Relaxed structures from a DFT study of an O vacancy near the interface of SiO2 on 4H-SiC(1-100)

They can include metastable forms and reference structures, such as a clean host or a free molecule. Learned potentials proposed many of the starting structures, and made any amorphous part.

A periodic cell (C80H4O68Si112, charge +2), relaxed in HSE06:
264
Lattice="12.3112 0 0 0 10.0772 0 -0.1149 0.7693 25.09" pbc="T T T"
Si 7.633 5.163 0.196
Si 4.534 5.279 0.18
C 7.767 7.069 0.207
C 4.614 7.194 0.167
H 3.05 10.037 0.191
Si 1.489 5.302 0.333
C 1.502 7.191 0.259
Si 10.759 5.151 0.365
C 10.747 7.043 0.371
Si 3.038 2.79 1.137
C 9.163 4.546 1.142
C 6.083 4.578 1.061
Si 3.069 7.769 1.144
Si 6.175 7.773 1.065
Si -0.004 2.657 1.176
Si 6.108 2.693 1.151
Si 9.198 2.702 1.244
C 0 4.543 1.19
C 3.046 4.683 1.197
Si 9.223 7.761 1.207
Si 12.288 7.768 1.19
C 3.057 9.637 1.214
C 12.247 9.647 1.211
C 6.181 9.657 1.177
C 9.205 9.657 1.198
Si 4.607 0.209 2.034
C 1.542 2.095 2.048
C 4.563 2.107 2.019
Si 1.513 0.202 2.054
Si 7.678 0.196 2.102
Si 10.737 0.194 2.109
C 7.646 2.091 2.083
C 10.756 2.087 2.09
Si 6.125 5.224 2.879
Si 9.196 5.22 2.922
C 3.07 7.146 2.932
C 6.164 7.123 2.865
Si -0.013 5.21 2.956
Si 3.062 5.26 2.956
C -0.012 7.111 2.952
C 9.223 7.116 2.96
Si 1.529 2.717 3.825
Si 4.587 2.719 3.805
Si 7.668 2.715 3.837
Si 10.759 2.714 3.844
C 4.603 4.609 3.815
C 7.66 4.603 3.81
C 10.744 4.601 3.827
Si 7.68 7.745 3.815
Si 10.764 7.742 3.84
Si 1.529 7.757 3.827
Si 4.621 7.762 3.787
C 1.516 9.645 3.835
C 4.612 9.65 3.818
C 1.528 4.606 3.852
C 7.685 9.633 3.861
C 10.753 9.63 3.868
Si -0.013 0.196 4.728
Si 3.065 0.195 4.703
Si 6.141 0.198 4.711
Si 9.221 0.193 4.738
C -0.012 2.093 4.726
C 3.061 2.091 4.713
C 6.128 2.091 4.703
C 9.217 2.09 4.73
Si 1.526 5.24 5.616
Si 4.608 5.24 5.582
Si 7.68 5.239 5.583
Si 10.76 5.238 5.596
C 1.531 7.133 5.616
C 4.618 7.136 5.581
C 7.688 7.13 5.598
C 10.768 7.128 5.619
Si -0.013 2.721 6.49
Si 3.061 2.718 6.475
Si 6.143 2.718 6.461
Si 9.231 2.719 6.494
C -0.02 4.61 6.506
C 3.074 4.609 6.501
C 6.142 4.605 6.471
C 9.226 4.608 6.485
Si -0.009 7.757 6.502
Si 3.078 7.756 6.479
Si 6.153 7.76 6.468
Si 9.23 7.758 6.486
C -0.01 9.645 6.509
C 3.065 9.645 6.49
C 6.15 9.646 6.49
C 9.233 9.646 6.514
C 4.609 2.092 7.341
C 1.519 2.095 7.374
C 7.684 2.095 7.364
C 10.77 2.103 7.413
Si 1.527 10.277 7.379
Si 4.607 10.274 7.353
Si 7.691 10.279 7.366
Si 10.773 10.282 7.396
Si 6.146 5.245 8.222
Si 9.245 5.248 8.246
C 6.168 7.134 8.248
Si -0.017 5.244 8.276
Si 3.075 5.241 8.273
C -0.012 7.136 8.297
C 3.085 7.133 8.275
C 9.238 7.139 8.273
Si 1.514 2.715 9.134
Si 4.611 2.72 9.081
Si 7.693 2.723 9.117
C 7.688 4.61 9.089
Si 4.642 7.752 9.131
Si 7.7 7.773 9.133
C 4.616 9.634 9.131
C 7.704 9.654 9.149
Si 10.787 2.732 9.19
C 1.52 4.605 9.158
C 4.636 4.61 9.169
C 10.759 4.624 9.212
Si 1.539 7.762 9.153
Si 10.759 7.77 9.179
C 1.525 9.648 9.17
C 10.782 9.658 9.186
C 3.08 2.066 9.938
C 6.141 2.081 9.968
C 9.217 2.098 10.038
Si 3.081 10.245 10.015
Si 6.15 10.27 9.986
Si 9.242 10.29 10.039
C 0.017 2.116 10.131
Si 0.003 10.289 10.092
Si 7.705 5.291 10.788
Si 1.518 5.256 10.915
Si 4.645 5.256 10.947
C 1.548 7.146 10.941
C 4.687 7.138 10.928
C 7.707 7.164 10.931
Si 10.781 5.289 10.995
C 10.74 7.176 11.001
Si 3.062 2.717 11.631
Si 6.053 2.659 11.697
Si 9.284 2.697 11.791
C 3.074 4.606 11.758
C 6.233 4.565 11.802
C 9.18 4.587 11.751
Si 3.133 7.723 11.777
Si 0.003 7.782 11.818
Si 6.193 7.816 11.821
C 3.098 9.594 11.811
C 6.161 9.703 11.771
C 9.243 9.73 11.84
Si 0.032 2.771 11.942
C -0.005 4.666 11.928
Si 9.203 7.848 11.865
C 0.006 9.648 11.902
C 4.548 2.114 12.624
C 1.663 2.076 12.704
C 10.776 2.106 12.738
C 7.622 2.182 12.681
Si 1.593 10.242 12.709
Si 4.61 10.292 12.667
Si 7.674 10.349 12.661
Si 10.786 10.305 12.804
Si 7.36 4.251 13.172
O 8.825 4.927 13.185
O 3.322 6.957 13.236
O -0.033 7.112 13.316
Si 3.037 5.369 13.45
O 6.392 7.464 13.453
O 8.97 7.579 13.493
Si 0.131 5.518 13.607
H 10.706 2.493 13.763
O 2.198 2.546 13.987
O 7.33 2.87 14.024
H 4.656 9.852 14.078
Si 3.831 2.833 14.159
O 1.613 5.254 14.192
O 1.724 9.713 14.239
O 7.607 9.746 14.172
O 4.102 4.47 14.333
Si 7.65 8.118 14.3
O 10.778 9.832 14.375
O 11.423 5.075 14.778
O 4.325 2.222 15.56
Si 1.684 8.971 15.661
O 2.717 7.7 15.757
O 7.574 7.814 15.877
O 0.167 8.482 15.935
Si 11.12 9.377 15.897
Si 11.325 4.627 16.321
O 11.029 3.039 16.378
O 5.01 6.393 16.53
O 9.891 8.612 16.597
O 11.459 0.561 16.826
O 7.424 5.142 16.79
O 2.188 10.041 16.782
Si 5.872 5.149 16.91
Si 3.857 7.538 16.882
Si 4.062 2.802 17.037
O 10.065 5.36 17.011
O 2.861 3.858 17.097
O 4.527 9.004 17.134
O 0.379 4.911 17.165
Si 8.423 8.31 17.2
O 5.345 3.773 17.416
Si 11.659 1.998 17.451
O 0.894 2.397 17.717
Si 8.709 5.42 17.847
Si 3.459 10.092 17.784
Si 1.445 3.912 17.882
O 4.016 1.52 17.992
O 7.712 9.572 17.955
O 8.462 6.991 18.201
O 3.186 7.048 18.256
O 10.973 2.166 18.888
O 8.582 4.267 18.969
O 3.086 9.524 19.241
O 1.75 4.324 19.401
Si 7.96 10.148 19.498
Si 3.273 7.952 19.622
O 9.527 9.719 19.605
O 7.813 1.731 19.765
O 4.778 7.717 20.133
Si 8.441 3.218 20.265
O 11.662 8.159 20.386
Si 11.211 2.18 20.496
O 2.038 7.527 20.518
O 6.947 9.274 20.451
Si 10.617 9.365 20.753
Si 1.147 4.331 20.914
O 11.439 0.663 21.007
O 9.833 2.856 20.994
O 0.134 3.076 21.002
O 0.318 5.719 21.097
Si 0.554 7.324 21.127
Si 6.059 8.035 21.08
O 6.884 6.65 21.239
O 7.728 4.193 21.377
O 2.387 4.137 21.965
O 9.629 8.983 21.958
Si 7.772 5.638 22.165
O 9.203 6.433 22.329
O 5.436 8.332 22.52
O 0.602 7.903 22.613
Si 9.341 7.887 23.079
O 2.927 8.981 23.134
Si 2.731 4.51 23.511
Si 4.462 8.937 23.636
O 7.318 5.451 23.719
Si 1.403 8.803 23.672
O 0.761 10.31 23.699
O 4.085 5.418 23.761
O 4.986 10.488 23.751
O 7.659 0.904 23.881
O 10.5 0.88 23.911
O 1.456 5.432 23.924
O 7.968 8.226 23.916
H 10.693 5.505 24.043
O 10.615 8.114 24.055
Si 11.987 1.049 24.585
Si 6.183 1.118 24.573
Si 9.079 1.214 24.624
O 2.856 3.268 24.584
O -0.085 2.664 24.788
O 5.967 2.724 24.766
O 9.09 2.833 24.835

A periodic cell (C80H4O68Si112), relaxed in HSE06:
264
Lattice="12.3112 0 0 0 10.0772 0 -0.1149 0.7693 25.09" pbc="T T T"
Si 7.621 5.157 0.189
Si 4.516 5.278 0.184
C 7.763 7.064 0.193
C 1.479 7.18 0.231
C 4.6 7.192 0.161
H 3.025 10.03 0.184
Si 1.468 5.29 0.325
Si 10.738 5.139 0.372
C 10.739 7.031 0.37
Si 3.016 2.785 1.136
C 9.142 4.539 1.147
C 6.066 4.577 1.058
Si 3.046 7.762 1.13
Si 6.161 7.768 1.055
Si 12.284 2.645 1.172
Si 6.087 2.691 1.152
Si 9.175 2.694 1.244
C 12.291 4.532 1.191
C 3.023 4.678 1.196
Si 9.207 7.753 1.2
Si 12.273 7.756 1.188
C 3.033 9.63 1.207
C 9.182 9.65 1.196
C 12.225 9.635 1.205
C 6.16 9.653 1.173
Si 4.582 0.203 2.031
C 1.518 2.087 2.043
C 4.54 2.102 2.015
Si 1.488 0.194 2.052
Si 7.654 0.189 2.103
Si 10.713 0.184 2.107
C 7.622 2.086 2.081
C 10.732 2.079 2.086
Si 6.098 5.22 2.881
Si 9.165 5.213 2.927
C 3.038 7.141 2.921
C 6.138 7.119 2.856
C 12.273 7.102 2.949
Si 12.268 5.202 2.96
Si 3.03 5.254 2.958
C 9.195 7.109 2.953
Si 1.497 2.709 3.825
Si 4.556 2.713 3.806
Si 7.637 2.71 3.839
Si 10.726 2.706 3.845
C 4.571 4.604 3.812
C 7.628 4.598 3.812
C 10.711 4.594 3.828
Si 1.498 7.75 3.829
Si 7.65 7.738 3.815
Si 10.733 7.734 3.841
Si 4.589 7.755 3.784
C 1.484 9.638 3.83
C 4.581 9.644 3.811
C 1.495 4.599 3.853
C 7.654 9.626 3.856
C 10.721 9.623 3.862
Si 3.032 0.188 4.703
Si 6.109 0.192 4.713
Si 9.187 0.186 4.741
Si 12.263 0.189 4.728
C 3.028 2.084 4.705
C 6.096 2.085 4.699
C 9.183 2.084 4.728
C 12.264 2.086 4.719
Si 1.482 5.232 5.625
Si 4.569 5.233 5.589
Si 7.638 5.232 5.594
Si 10.712 5.231 5.606
C 1.489 7.126 5.612
C 4.577 7.13 5.573
C 7.648 7.124 5.592
C 10.724 7.121 5.614
Si 3.02 2.711 6.475
Si 6.104 2.712 6.466
Si 9.185 2.714 6.502
Si 12.249 2.714 6.491
C 3.029 4.602 6.498
C 6.099 4.599 6.473
C 9.179 4.603 6.496
C 12.241 4.603 6.508
Si 3.036 7.748 6.482
Si 12.256 7.749 6.505
Si 6.113 7.752 6.472
Si 9.185 7.75 6.493
C 3.025 9.637 6.481
C 6.111 9.64 6.483
C 9.191 9.639 6.51
C 12.256 9.637 6.502
C 4.566 2.085 7.328
C 1.471 2.086 7.357
C 7.641 2.091 7.365
C 10.723 2.099 7.409
Si 1.482 10.269 7.374
Si 4.567 10.268 7.352
Si 7.649 10.274 7.376
Si 10.727 10.276 7.401
Si 6.097 5.234 8.242
C 6.12 7.127 8.241
Si 3.024 5.231 8.282
Si 9.175 5.239 8.28
Si 12.225 5.235 8.293
C 3.035 7.126 8.268
C 9.184 7.132 8.27
C 12.244 7.128 8.289
Si 1.454 2.705 9.123
Si 4.566 2.714 9.079
Si 7.636 2.723 9.135
C 1.456 4.596 9.149
C 7.624 4.61 9.124
Si 4.597 7.743 9.135
Si 1.484 7.751 9.15
Si 7.648 7.761 9.149
C 4.572 9.627 9.116
C 7.657 9.648 9.147
Si 10.717 2.727 9.201
C 4.577 4.603 9.164
C 10.689 4.618 9.236
Si 10.703 7.76 9.184
C 1.472 9.637 9.152
C 10.728 9.651 9.18
C 3.02 2.053 9.897
C 6.081 2.086 9.966
C 9.162 2.105 10.049
Si 3.033 10.235 9.996
Si 6.102 10.277 9.991
C -0.046 2.107 10.111
Si 9.19 10.297 10.052
Si 12.26 10.28 10.085
Si 1.442 5.241 10.914
Si 7.601 5.248 10.883
C 1.487 7.132 10.926
C 4.639 7.123 10.916
C 7.653 7.149 10.931
Si 4.61 5.229 10.971
C 10.682 7.165 10.991
Si 10.665 5.271 11.053
Si 2.997 2.702 11.59
Si 6.032 2.706 11.719
C 2.994 4.59 11.727
Si 9.163 2.713 11.835
Si 3.084 7.704 11.754
Si 6.149 7.809 11.82
Si 12.253 7.771 11.805
C 3.047 9.575 11.773
C 6.11 9.684 11.755
C 9.193 9.72 11.838
Si -0.05 2.756 11.927
C 6.145 4.577 11.881
C 9.055 4.593 11.855
C 12.228 4.655 11.935
Si 9.148 7.844 11.854
C -0.046 9.634 11.882
C 1.58 2.054 12.645
C 4.474 2.095 12.56
Si 4.56 10.287 12.63
C 7.55 2.15 12.662
C 10.702 2.094 12.733
Si 1.548 10.221 12.679
Si 7.612 10.36 12.659
Si 10.738 10.296 12.804
O 8.591 4.957 13.209
O 3.273 6.923 13.2
O 12.214 7.108 13.303
Si 2.97 5.338 13.423
O 6.377 7.477 13.45
O 8.962 7.587 13.481
Si 7.022 4.497 13.645
Si 0.068 5.518 13.616
H 10.66 2.484 13.759
O 2.086 2.544 13.919
O 7.214 2.848 13.899
H 4.599 9.834 14.034
Si 3.727 2.776 14.087
O 1.555 5.261 14.178
O 1.734 9.678 14.194
O 7.573 9.742 14.166
O 3.992 4.402 14.296
Si 7.647 8.122 14.294
O 10.825 9.802 14.372
O 11.405 5.117 14.838
O 4.17 2.05 15.424
Si 1.819 8.944 15.63
O 2.839 7.67 15.696
Si 6.238 5.042 15.935
O 7.653 7.835 15.87
Si 11.218 9.358 15.89
O 0.287 8.491 15.951
O 5.211 6.322 16.155
O 11.158 3.045 16.385
Si 11.452 4.637 16.381
O 9.986 8.611 16.611
O 5.635 3.737 16.723
O 7.683 5.157 16.654
Si 4.133 7.425 16.67
O 2.414 10.038 16.678
O 11.556 0.558 16.8
Si 4.345 2.786 16.851
O 4.765 8.931 16.906
O 0.596 4.854 17.099
O 3.123 3.787 17.188
O 10.283 5.352 17.219
Si 8.504 8.293 17.195
Si 11.803 1.987 17.424
Si 3.771 10.064 17.58
O 1.05 2.349 17.662
O 4.405 1.47 17.808
Si 1.653 3.846 17.835
Si 8.776 5.413 17.806
O 7.787 9.562 17.952
O 3.498 6.993 18.107
O 8.56 6.995 18.2
O 11.13 2.146 18.872
O 8.612 4.27 18.962
O 3.386 9.503 19.049
O 1.848 4.255 19.381
Si 3.433 7.928 19.437
Si 8 10.152 19.483
O 9.575 9.764 19.621
O 7.839 1.729 19.758
Si 8.478 3.226 20.222
O 4.83 7.665 20.184
O 2.092 7.606 20.262
O 11.727 8.197 20.315
Si 11.275 2.188 20.479
O 6.997 9.27 20.454
Si 10.678 9.38 20.734
O 9.878 2.845 20.94
Si 1.214 4.333 20.863
O 11.493 0.677 21.032
O 0.167 3.111 21.021
O 0.44 5.758 20.996
Si 0.665 7.366 20.98
Si 6.11 8.031 21.084
O 6.952 6.662 21.277
O 7.783 4.173 21.388
O 9.709 8.94 21.941
O 2.421 4.139 21.959
Si 7.817 5.614 22.165
O 9.255 6.395 22.361
O 0.713 7.904 22.493
O 5.489 8.349 22.535
Si 9.395 7.864 23.069
O 2.941 8.999 23.135
Si 2.725 4.506 23.506
Si 1.407 8.79 23.631
Si 4.476 8.936 23.622
O 7.334 5.432 23.718
O 0.737 10.288 23.687
O 4.072 5.418 23.768
O 4.97 10.497 23.751
O 7.64 0.899 23.881
O 10.478 0.864 23.911
O 1.438 5.413 23.921
O 8.024 8.223 23.913
H 10.673 5.48 24.056
O 10.671 8.09 24.051
Si 11.969 1.029 24.577
Si 6.167 1.12 24.573
Si 9.059 1.205 24.624
O 2.845 3.263 24.582
O -0.106 2.646 24.785
O 5.952 2.726 24.765
O 9.072 2.825 24.834

A periodic cell (C80H4O68Si112, charge -2), relaxed in HSE06:
264
Lattice="12.3112 0 0 0 10.0772 0 -0.1149 0.7693 25.09" pbc="T T T"
Si 7.626 5.163 0.181
Si 4.528 5.277 0.172
C 7.764 7.07 0.212
C 4.611 7.192 0.161
H 3.046 10.025 0.182
Si 1.485 5.296 0.328
C 1.497 7.185 0.257
Si 10.753 5.147 0.359
C 10.741 7.038 0.372
Si 6.102 2.692 1.145
Si 3.033 2.787 1.122
C 9.156 4.542 1.134
C 6.078 4.576 1.053
Si 3.065 7.762 1.138
Si 6.169 7.767 1.063
Si 9.191 2.697 1.235
Si 12.302 2.65 1.167
C -0.006 4.537 1.183
C 3.041 4.679 1.191
Si 9.217 7.754 1.211
Si 12.284 7.761 1.189
C 3.051 9.63 1.206
C 12.241 9.64 1.204
C 6.174 9.653 1.172
C 9.198 9.652 1.192
Si 1.508 0.195 2.048
Si 4.601 0.203 2.03
C 1.538 2.088 2.031
C 4.556 2.103 2.005
Si 7.671 0.189 2.099
Si 10.73 0.187 2.104
C 7.64 2.086 2.072
C 10.751 2.081 2.076
Si 6.119 5.218 2.876
Si 9.188 5.212 2.919
C 3.065 7.14 2.923
C 6.157 7.117 2.859
C 12.293 7.103 2.946
Si 12.291 5.203 2.953
Si 3.056 5.253 2.953
C 9.216 7.108 2.957
Si 1.525 2.709 3.814
Si 4.579 2.711 3.798
Si 7.661 2.708 3.832
Si 10.753 2.706 3.837
C 1.521 4.599 3.839
C 4.596 4.602 3.805
C 7.653 4.596 3.8
C 10.737 4.593 3.815
Si 1.523 7.749 3.827
Si 7.673 7.736 3.818
Si 10.757 7.734 3.842
Si 4.614 7.753 3.789
C 1.511 9.637 3.822
C 4.605 9.643 3.806
C 7.678 9.625 3.85
C 10.746 9.623 3.856
Si -0.019 0.187 4.724
Si 3.058 0.187 4.702
Si 6.133 0.189 4.712
Si 9.214 0.184 4.737
C -0.015 2.085 4.702
C 3.053 2.083 4.694
C 6.12 2.083 4.684
C 9.212 2.082 4.71
Si 1.518 5.23 5.615
Si 4.601 5.23 5.585
Si 7.671 5.228 5.588
Si 10.749 5.228 5.597
C 1.523 7.124 5.603
C 4.61 7.126 5.569
C 7.679 7.12 5.588
C 10.759 7.119 5.607
Si -0.016 2.711 6.479
Si 3.054 2.71 6.469
Si 6.134 2.707 6.457
Si 9.224 2.709 6.487
C -0.029 4.601 6.489
C 3.063 4.601 6.484
C 6.133 4.595 6.458
C 9.219 4.598 6.472
Si -0.018 7.746 6.503
Si 3.071 7.745 6.484
Si 6.144 7.747 6.477
Si 9.219 7.746 6.493
C -0.016 9.634 6.491
C 3.058 9.634 6.473
C 6.142 9.635 6.476
C 9.226 9.635 6.499
C 4.596 2.081 7.314
C 7.676 2.083 7.332
C 1.513 2.086 7.353
C 10.774 2.092 7.375
Si 1.521 10.268 7.376
Si 4.6 10.264 7.357
Si 7.683 10.268 7.372
Si 10.766 10.271 7.394
Si 6.139 5.225 8.238
C 6.155 7.119 8.234
Si -0.034 5.231 8.28
Si 3.069 5.227 8.279
Si 9.223 5.231 8.261
C -0.023 7.124 8.277
C 3.074 7.122 8.26
C 9.225 7.124 8.258
Si 1.512 2.705 9.134
Si 4.607 2.713 9.075
Si 7.682 2.713 9.106
C 1.504 4.596 9.137
C 4.617 4.601 9.147
C 7.68 4.603 9.086
Si 4.634 7.735 9.143
Si 7.686 7.748 9.15
Si 1.527 7.751 9.149
C 1.519 9.638 9.147
C 4.608 9.619 9.112
C 7.695 9.632 9.131
Si 10.781 2.718 9.169
C 10.745 4.612 9.197
Si 10.744 7.752 9.18
C 10.776 9.64 9.163
C 3.074 2.061 9.92
C 6.124 2.061 9.914
C 9.232 2.072 9.951
Si 3.079 10.242 10.012
Si 6.145 10.269 9.989
Si 9.232 10.278 10.034
C 0.013 2.105 10.102
Si -0.005 10.279 10.083
Si 1.504 5.244 10.913
Si 7.65 5.23 10.865
C 1.528 7.138 10.915
C 4.679 7.123 10.917
C 7.686 7.142 10.92
Si 4.684 5.214 10.984
Si 10.727 5.255 11.02
C 10.718 7.159 10.977
Si 3.074 2.717 11.64
Si 6.102 2.677 11.673
Si 9.218 2.667 11.721
C 3.05 4.608 11.727
C 6.223 4.52 11.787
C 9.146 4.543 11.764
Si 3.124 7.714 11.76
Si -0.022 7.773 11.796
Si 6.186 7.82 11.828
C 3.093 9.587 11.783
C 6.159 9.707 11.756
C 9.23 9.716 11.824
Si 0.023 2.76 11.937
C -0.028 4.657 11.908
Si 9.171 7.835 11.86
C 0 9.639 11.871
C 4.562 2.115 12.587
C 7.651 2.188 12.561
Si 4.614 10.309 12.649
C 1.667 2.066 12.692
C 10.748 2.092 12.669
Si 1.593 10.235 12.696
Si 7.665 10.43 12.674
Si 10.77 10.303 12.771
O 8.754 4.719 13.16
O 3.263 6.958 13.208
O 12.225 7.105 13.287
Si 3 5.363 13.442
O 6.368 7.499 13.442
Si 7.301 3.91 13.465
O 8.951 7.534 13.47
Si 0.083 5.511 13.599
H 10.632 2.492 13.685
O 2.235 2.533 13.951
H 4.637 9.841 14.048
O 7.627 9.723 14.144
Si 3.911 2.857 14.174
O 1.562 5.265 14.16
O 1.717 9.668 14.2
O 4.016 4.482 14.304
Si 7.638 8.094 14.303
O 10.812 9.842 14.342
O 6.586 3.805 14.795
O 11.389 5.073 14.775
O 4.307 2.196 15.564
Si 1.724 8.956 15.654
O 2.747 7.708 15.757
O 7.625 7.843 15.885
O 0.186 8.492 15.916
Si 11.156 9.403 15.871
Si 11.308 4.662 16.34
O 11.023 3.066 16.406
O 4.986 6.332 16.567
O 9.918 8.689 16.58
O 2.187 10.076 16.731
O 11.509 0.598 16.785
Si 3.931 7.469 16.878
Si 4.225 2.881 17.043
O 7.401 5.198 17.011
O 2.9 3.844 17.055
O 0.411 4.913 17.122
O 10.099 5.41 17.056
Si 8.466 8.32 17.205
O 4.516 9.005 17.152
Si 11.679 2.021 17.446
O 5.418 3.763 17.541
O 0.897 2.421 17.743
Si 3.472 10.134 17.729
Si 1.508 3.923 17.815
Si 5.878 5.389 17.787
Si 8.69 5.475 17.875
O 7.752 9.612 17.947
O 4.029 1.541 17.96
O 3.097 7.13 18.253
O 8.648 7.094 18.265
O 10.986 2.117 18.899
O 8.819 4.338 19.08
O 3.025 9.606 19.205
O 1.753 4.347 19.365
Si 7.963 10.193 19.47
Si 3.232 8.04 19.57
O 9.533 9.774 19.638
O 7.84 1.769 19.77
O 4.696 7.858 20.212
Si 8.496 3.26 20.251
O 11.638 8.163 20.41
O 6.959 9.313 20.45
Si 11.222 2.173 20.494
O 2.023 7.619 20.537
Si 10.615 9.39 20.757
Si 1.158 4.339 20.855
O 11.474 0.662 21.044
O 9.848 2.809 21.047
O 0.143 3.087 20.997
Si 6.047 8.073 21.041
O 0.343 5.733 21.093
Si 0.557 7.34 21.109
O 6.884 6.704 21.279
O 7.763 4.195 21.415
O 2.381 4.139 21.95
O 9.635 9.008 21.981
Si 7.764 5.653 22.138
O 9.204 6.441 22.356
O 5.491 8.373 22.54
O 0.586 7.884 22.626
Si 9.338 7.898 23.075
O 2.926 8.973 23.143
Si 2.722 4.511 23.482
Si 4.471 8.937 23.616
O 7.31 5.466 23.713
Si 1.398 8.788 23.66
O 0.763 10.302 23.704
O 4.075 5.419 23.757
O 4.952 10.505 23.769
O 7.645 0.903 23.882
O 10.494 0.873 23.915
O 1.45 5.426 23.923
O 7.981 8.251 23.937
H 10.692 5.502 24.038
O 10.614 8.116 24.062
Si 11.983 1.039 24.578
Si 6.17 1.117 24.57
Si 9.069 1.207 24.617
O 2.852 3.271 24.568
O -0.09 2.655 24.779
O 5.962 2.725 24.76
O 9.084 2.826 24.828
